{"formula": "AsHfNZn", "sg": "Pmmn", "xc": "DFT (r2SCAN)", "net magnetization [μB per atom]": 0.00}
{"formula": "Al28MgO42", "sg": "P3", "xc": "PBE0", "cell volume per atom [Å³/atom]": 8.8}
{"formula": "LaBi15W8O48", "sg": "P1", "xc": "r2SCAN+rVV10", "cell volume per atom [Å³/atom]": 13.4}
{"formula": "Cl4La2O", "sg": "P2_1/m", "xc": "DFT (r2SCAN)", "ΔH_f [eV atom⁻¹]": -3.04}
{"formula": "AuRhSn2", "sg": "C2/m", "xc": "DFT (r2SCAN)", "cell volume per atom [Å³/atom]": 20.6}
{"formula": "Li3S8SbZn4", "sg": "P-4", "xc": "DFT (r2SCAN)", "D_calc [g/cm3]": 3.34, "energy above the convex hull of competing phases [meV/atom]": 49, "cohesive energy (E_coh) [eV atom⁻¹]": 3.24}
{"formula": "TcGe", "sg": "P213", "xc": "the RPA on formation and cohesion (on r2SCAN's orbitals)", "formation energy from exact exchange plus RPA correlation (EXX+RPA) [eV atom⁻¹]": -0.21, "cohesive energy in the random-phase approximation [eV atom⁻¹]": 5.61}
{"formula": "Co3IrPd4", "sg": "P-3m1", "xc": "DFT (r2SCAN)", "net magnetization [μB per atom]": 1.05}
{"formula": "Ba2Ca2N6Si2Sr", "sg": "C2/c", "xc": "DFT (r2SCAN)", "ΔH_f [eV atom⁻¹]": -1.25}
{"formula": "W4Pt2C3", "sg": "P63/mmc", "case": "(0001) surface", "xc": "DFT (r2SCAN)", "γ_surf [J m⁻²]": 1.87}
{"formula": "MgNi2Sn (110) surface", "sg": "Fm-3m", "xc": "RPBE", "energy of carbon adsorption with the revised Perdew–Burke–Ernzerhof (RPBE) functional [eV]": 2.34, "RPBE-calculated adsorption energy E_ads for CH3 [eV]": 1.05, "RPBE-calculated ΔE_ads(C) − ΔE_ads(CH3) [eV]": 1.29}
{"formula": "MoS24Sc23Se23Te", "sg": "P1", "xc": "DFT (r2SCAN)", "theoretical bandgap energy [eV]": 1.01}
{"formula": "Ca2Eu4KLa5", "sg": "P-3m1", "xc": "r2SCAN+rVV10", "G [GPa]": 9, "Young's modulus [GPa]": 23}
{"formula": "Cr12FeSi26", "sg": "I4/m", "xc": "hybrid DFT (HSE06)", "theoretical bandgap energy [eV]": 0.00}
{"formula": "Ga13In14P27Sn2", "sg": "Pm", "xc": "r2SCANh", "theoretical bandgap energy [eV]": 0.63}
{"formula": "LiWO3", "sg": "P21/c", "xc": "r2SCAN+rVV10", "bulk modulus [GPa]": 120}